According to r2SCAN, the (101) surface of HfTa4Si3 [I4/mcm] (4.5 Å film) has a workfunction of 4.1 eV.
At the HSE06 level, monoclinic ordered CaAs1.75P0.25 [Cm, #8] (remark: doubtful: it includes the strain energy of another functional's geometry) shows a ΔH_mix relative to CaAs2 (P21/m) and CaP2 (P21/m) of 6.523 meV/atom.
According to MACE-MPA-0 (machine-learned potential), a neutral O interstitial defect (O_i) in monoclinic RuRh4 [C2/m, #12] (supercell of 30 atoms, under rhodium-rich conditions) has a defect formation energy of 1.5 eV.
At the HSE06 level, Be2HgZnS4 [Cm] shows a minimum nearest-neighbour distance of 2.054 angstrom.
According to r²SCAN+D3(BJ)-ATM, S substituting for Te (next to 4 Cd) in Cd3HgTe4 [Amm2] (1 in 16) (remark: doubtful: it includes the strain energy of another functional's geometry) has a substitutional energy of -0.4 eV.
At the HSE06 level, Si substituting for Te (next to 2 Cu and 2 Ge) in Cu2GeTe3 [Cm] (1 in 15) shows a DOS near E_F (about ±0.4 eV) of 0.186 states/eV per atom.
At the PBEsol level, Cl substituting for S in UPS [P4/nmm] (1 in 8) shows a substitutional energy of 0.8 eV.
According to HSE06, a substitutional Ga impurity at the B site (GaB) in rhombohedral Ca2IrB [R3m, #160] (1-in-13 replacement) has a DOS near E_F (about ±0.4 eV) of 0.431 states/eV per atom.